{"compound": "VWRhPt", "space_group": "Pmmm", "method": "r²SCAN", "interband contribution to ε_2 at 3 eV": 23, "interband contribution to ε_2 at 5 eV": 11}